First-principles data

Formula	Method	Result
Ga for Si in plane 1 (site 2, with 3 Co and 4 Si as neighbours) at a contact of amorphous Co0.50Si0.50 on Si, sample 1	r2SCAN (VASP, relaxed)	segregation energy ΔE_seg vs. bulk -0.62 eV; electron SBH shift 0.01 eV; volume expansion caused by the dopant 1.02 Å3
a-Hf0.50Si0.50/Si contact sample 3 with interstitial B in the film (site 2, neighbors: 3 Hf, 5 Si)	DFT (r2SCAN)	volume expansion caused by the dopant 2.13 Å3; E_res after dopant removal 0.00058 eV; magnitude of the residual volume change after removing the dopant 0.18 Å3
Σ9(221) grain boundary in Rh with Si in hole 2 and B for its roomy atom and Si for its tight atom	DFT (r2SCAN)	excess volume 1.49 angstrom; specific resistance γ_R 0.762 fΩ m²
P at film void site 1 (neighbors Ti ×4, Ge ×2, Si ×1) in a-Ti0.62(Si,Ge)0.38/Si0.5Ge0.5 contact stack sample #4	DFT (r2SCAN)	volume expansion caused by the dopant 6.78 Å3; E_res after dopant removal 0.00095 eV; magnitude of the residual volume change after removing the dopant 0.072 Å3
As hopping along Si³⁺-O-Ge(for Si³⁺) at a Si(001)/SiO2 interface, model B (across 6: Si-O-Si 137°)	HSE06 (CP2K, on a learned potential's structure)	ΔE_f referenced to the same atom in the Si crystal 4.08 eV
a Σ5(310) grain boundary in Cu, second form, with C in hole 2	r2SCAN (our DFT code, on a learned potential's structure, grain ang: 14, mesh ang: 32, relaxed ang: 10)	segregation energy per point defect -0.23 eV
Σ9(114) grain boundary in Cu with substitutional O at the tight site	LDA (SIESTA, on a learned potential's structure, single-ζ, mesh ang: 28, transmission mesh ang: 130)	specific resistance γ_R 0.507 fΩ m²
O adsorbed on monolayer Mo on Au(111)	BEEF-vdW (VASP)	O adatom adsorption energy (1/4 ML) -4.70 eV; incremental adsorption energy of O from 1/4 to 1/2 ML coverage -4.41 eV
O* on the Cu(111)-supported Ni monolayer with -1% applied strain	RPA (GPAW)	O adatom adsorption energy (1/4 ML) -1.92 eV
S-doped Cu Σ9(114) grain boundary (S replacing Cu at the open site)	r2SCAN (VASP, on a learned potential's structure, cutoff ev: 450, mesh ang: 45)	segregation energy per point defect -0.18 eV; grain boundary formation energy 0.63 J m-2
Sn substituting for Si in plane 3 (site 3, 4 Si neighbors) at the a-Ni0.50Si0.50/Si interface, sample 4	r2SCAN (VASP, relaxed)	segregation energy ΔE_seg vs. bulk -0.12 eV; electron SBH shift -0.018 eV; volume expansion caused by the dopant 7.47 Å3
Al substituting for Si in plane 2 (site 1, 4 Si neighbors) at the a-Ti0.33Si0.67/Si interface, sample 2	r2SCAN (our DFT code, unrelaxed, k points: 4)	segregation energy ΔE_seg vs. bulk -0.12 eV; electron SBH shift 0.363 eV
As substituting for Si in plane 5 (site 1, 4 Si neighbors) at the a-Ti0.50Si0.50/Si interface, sample 14	HSE06+SOC	segregation energy ΔE_seg vs. bulk -0.42 eV; electron SBH shift -0.779 eV
Se substituting for Si in plane 1 (site 1, 4 Si neighbors) at the a-Ni0.50Si0.50/Si interface, sample 3	r2SCAN (our DFT code, on VASP's structure, k points: 4)	segregation energy ΔE_seg vs. bulk -1.58 eV; electron SBH shift -0.590 eV
a Σ7(123) grain boundary in Mo with O in hole 1 and C in hole 3	LDA (CP2K, on a learned potential's structure, f shell: True)	specific resistance γ_R 1.514 fΩ m²
Si migration along B–Si²⁺–O at the Si(110)/SiO2 interface (B substituting for Si⁰, model D, entry 25, d(Si–Si) = 2.35 Å, ∠Si–O–Si = 134°)	r2SCAN (VASP, on a learned potential's structure, cutoff ev: 600, mesh: 3)	energy change ΔE of the diffusion jump 1.45 eV